Computed values

Crystal & Space group & Functional & Net magnetic moment [μB/atom] \\
\hline
orthorhombic Cr3ReO8 & Cmmm, orthorhombic & r2SCAN & 0.75 \\